{"formula": "ZrTa8Nb2", "case": "(001) film, about 7 Å thick (on the ordered crystal's own axes)", "xc": "r²SCAN", "workfunction [eV]": 3.9}
{"formula": "LaIrCoO6", "sg": "P312", "case": "(11-20) surface, 5.0 Å film", "xc": "r2SCAN+rVV10", "conduction band minimum below the vacuum level [eV]": 5.4}
{"formula": "TaNbPd12Zn2", "sg": "I4/mmm", "xc": "PET-MAD-S 1.6 (machine-learned potential)", "volume [Å³/atom]": 15}
{"formula": "V₈Mo", "sg": "#139", "case": "(100) slab, 8.9 Å thin film", "xc": "r2SCAN+SOC", "workfunction [eV]": 3.7}
{"formula": "Ti₅Ge₃", "sg": "#162", "case": "substitutional indium impurity at the germanium site, substitution level 1/18", "xc": "r²SCAN", "unit-cell edge length a [Å]": 7.572, "c lattice constant [Å]": 5.214, "doped-site bond distance d_avg, averaged over the 11 nearest neighbours [Å]": 2.831, "ΔV/V (per-atom volumes) [%]": 1.064}
{"formula": "Hf₄AuGeN₂", "sg": "#187", "case": "(112̄0) slab, 8.0 Å thin film", "xc": "HSE06", "density of states within about 0.2 eV of the Fermi energy [states/eV per atom]": 0.378}
{"formula": "FeRh₂Al₃", "sg": "#123", "case": "(110) slab, 4.1 Å thin film", "xc": "PBEsol+SOC", "magnetization M [μ_B/atom]": 0.4}
{"formula": "ZrIrSi", "case": "(100) thin film, t ≈ 13 Å, outermost Si atoms replaced with Sn", "xc": "optB88-vdW", "workfunction [eV]": 4.3}
{"formula": "CaSnGe3O9", "sg": "C2", "xc": "r²SCAN", "enthalpy of mixing ΔH_mix from the C2 end members CaGe₄O₉ and CaSn₄O₉ [meV/atom]": -39.13}
{"formula": "Ti₂CoNiSi₂", "sg": "#26", "case": "(010) slab, 6.9 Å thin film", "xc": "GGA-PBEsol", "workfunction [eV]": 3.9}
{"formula": "InAlS₂", "sg": "#46", "xc": "r²SCAN", "E_form [eV per atom]": -1.0}
{"formula": "Ga₆PAs₅", "sg": "#5", "case": "neutral interstitial copper, 36-atom simulation cell", "xc": "HSE06", "calculated maximum gap around the Fermi energy [eV]": 1.419, "calculated HOMO-LUMO gap [eV]": 0.000}
{"formula": "Pt₂PdGe₄", "sg": "#166", "case": "(112̄0) slab, 7.9 Å thin film", "xc": "MS-PBEl", "density of states within about 0.2 eV of the Fermi energy [states/eV per atom]": 0.396}
{"formula": "Y3Rh2Au3", "case": "(10-10) film, about 12 Å thick (on the ordered crystal's own axes), with Pd for the outermost Rh", "xc": "BEEF-vdW", "workfunction [eV]": 3.6}
{"formula": "Sr₃YZn₄", "sg": "#123", "xc": "HISS", "calculated electronic band gap [eV]": 0.0}
{"formula": "YMn₃Al₂Ga₂O₁₂", "sg": "#12", "xc": "HSE06", "remark": "not the ground state", "volume [Å³/atom]": 10}
{"formula": "MnFe3Co2", "sg": "Cmmm", "case": "(010) surface, 17.9 Å film", "xc": "HSE06", "workfunction [eV]": 4.9}
{"formula": "Cu₄MnTe₄", "sg": "#121", "xc": "PBEsol+SOC", "density of states within about 0.2 eV of the Fermi energy [states/eV per atom]": 0.392, "maximum site-projected spin moment [μ_B]": 3.443, "maximum on-site orbital magnetic moment (absolute value) [μ_B]": 0.060}
{"formula": "rock-salt yttrium phosphide", "case": "substitutional tellurium impurity at the phosphorus site, substitution level 1/16", "xc": "LAK", "density of states within about 0.4 eV of the Fermi energy [states/eV per atom]": 0.108}
{"formula": "Ca₂MnRe₃O₁₆", "sg": "#8", "xc": "rVV10", "v_t (polycrystal) [km/s]": 1.793, "θ_D from the mean sound velocity [K]": 236.5}
{"formula": "W₂GeSi₃", "sg": "#11", "case": "(100) slab, 9.1 Å thin film", "xc": "HSE03+SOC", "workfunction [eV]": 4.6}
{"formula": "ScTi₂InC", "sg": "#123", "xc": "r²SCAN", "density of states within about 0.4 eV of the Fermi energy [states/eV per atom]": 0.650}
{"formula": "LaTaN2O", "sg": "Pbcm", "case": "(010) surface, 8.4 Å film", "xc": "HISS", "ionization potential (IP) [eV]": 6.1}
{"formula": "In₂GaPAs₂", "sg": "#6", "case": "neutral indium antisite on the gallium site (next to 3 As and 1 P), 24-atom simulation cell", "xc": "r2SCAN0", "calculated maximum gap around the Fermi energy [eV]": 1.622, "calculated HOMO-LUMO gap [eV]": 1.622}